Calculated properties

formula & symmetry & case & functional & remark & surface energy σ [J m-2] \\
\hline
TiTaNiAu & P4mm & (110) surface, 4.5 Å film & GGA-PBEsol & - & 2.11 \\
Mg5Au6Ga & Immm, orthorhombic & (001) slab, slab thickness = 20.8 Å & r²SCAN & - & 0.92 \\
TmAg2In & Fm-3m & (110) surface, 9.7 Å film & PET-OMat-S (machine-learned potential) & - & 0.92 \\
YSc2Ir3 & P4/mmm, tetragonal & (110) slab, slab thickness = 9.2 Å & GGA-PBEsol & - & 1.84 \\
MgIn2 & P-62m, hexagonal & (10-10) slab, slab thickness = 9.7 Å & GGA-PBEsol & - & 0.62 \\
MgSc3In2 & P-3m1 & (10-10) surface, 8.6 Å film & r²SCAN+D3(BJ) & - & 1.47 \\
MoCo3Al2 & P4/mmm, tetragonal & (110) slab, slab thickness = 3.9 Å & r²SCAN & doubtful: it includes the strain energy of another functional's geometry & 2.45 \\
PtGeTe & P213, cubic & (001) slab, slab thickness = 12.5 Å & r²SCAN & - & 0.84 \\
La3ZnN & R-3c & (11-20) surface, 3.5 Å film & GGA-PBEsol & - & 1.01 \\
TaIrO4 & C2/m, monoclinic & (100) slab, slab thickness = 11.9 Å & MS0 & doubtful: it includes the strain energy of another functional's geometry & 1.56 \\
SrCaNF & R3m, rhombohedral & (11-20) slab, slab thickness = 10.8 Å & r²SCAN & - & 1.10 \\
WRh2Cu & I4/mmm, tetragonal & (100) slab, slab thickness = 7.7 Å & r²SCAN & - & 2.83 \\
Sc3Zr & P63/mmc, hexagonal & (0001) slab, slab thickness = 10.1 Å & HSE & doubtful: it includes the strain energy of another functional's geometry & 1.45 \\
CsNa2TaS4 & I-42m & (100) surface, 7.2 Å film & PET-MAD-S 1.6+D3(BJ) (machine-learned potential) & - & 0.32 \\
CsRbBr2F2 & I4mm & (110) surface, 11.8 Å film & MS0 & doubtful: it includes the strain energy of another functional's geometry & 0.09 \\
HfAuAl & P-6m2, hexagonal & (11-20) slab, slab thickness = 8.8 Å & GGA-PBEsol & - & 1.91 \\
WMoCrC3 & P3m1, trigonal & (11-20) slab, slab thickness = 7.1 Å & HSEsol & doubtful: it includes the strain energy of another functional's geometry & 3.95 \\
Pd4As & P-421c & (001) surface, 5.7 Å film & HSE & doubtful: it includes the strain energy of another functional's geometry & 1.42 \\
Pb2SO4F2 & C2/c, monoclinic & (001) slab, slab thickness = 8.2 Å & MACE-MPA-0 (machine-learned potential) & - & 0.24 \\
MoPd8 & I4/mmm & (110) surface, 5.8 Å film & r²SCAN & - & 1.58 \\
Zn2GeTe4 & I-42m, tetragonal & (101) slab, slab thickness = 21.3 Å & GGA-PBEsol & - & 0.30 \\
Ra2SrPo3 & P-3m1, trigonal & (10-10) slab, slab thickness = 4.4 Å & HSE & doubtful: it includes the strain energy of another functional's geometry & 0.58 \\
MgCdS2 & P-4m2 & (100) surface, 18.3 Å film & r²SCAN & - & 0.57 \\
Y5Zn & P4/mmm & (110) surface, 10.0 Å film & r²SCAN & doubtful: it includes the strain energy of another functional's geometry & 1.03 \\
NiCu2Zn3 & P-3m1, trigonal & (10-10) slab, slab thickness = 7.1 Å & PET-OMat-S (machine-learned potential) & - & 1.27 \\
Sc2AsSb & P4/mmm, tetragonal & (110) slab, slab thickness = 16.9 Å & WC & doubtful: it includes the strain energy of another functional's geometry & 0.64 \\
Ca3Pd2Au & P4/mmm, tetragonal & (110) slab, slab thickness = 4.9 Å & HSE & doubtful: it includes the strain energy of another functional's geometry & 0.63 \\
HfTa5W6 & Immm, orthorhombic & (001) slab, slab thickness = 20.5 Å & r²SCAN+SOC & doubtful: it includes the strain energy of another functional's geometry & 3.09 \\
YInSe3 & P21/m, monoclinic & (100) slab, slab thickness = 13.9 Å & MACE-MPA-0 (machine-learned potential) & - & 0.17 \\
ZnAl4As4Se & R3m & (11-20) surface, 8.0 Å film & LDA & doubtful: it includes the strain energy of another functional's geometry & 0.81 \\
La6CN2 & P-1, triclinic & (001) slab, slab thickness = 8.3 Å & HSE & doubtful: it includes the strain energy of another functional's geometry & 0.62 \\
V5Ru6Zn & Cmmm, orthorhombic & (010) slab, slab thickness = 18.9 Å & HISS & doubtful: it includes the strain energy of another functional's geometry & 3.04 \\